Computed values

BaCu₄P₂ in C2/m, No. 12, (1 1 0) surface plane, 3.8 Å thick / r²SCAN / specific surface energy 0.94 J/m2